DFT (PBEsol) predicts that Au3Ni (C2/m, no. 12) has a volume of 15.5 Å³/atom.
r²SCAN+rVV10 gives KFrBr2 (R-3m, no. 166) a volume of 41.8 Å³/atom.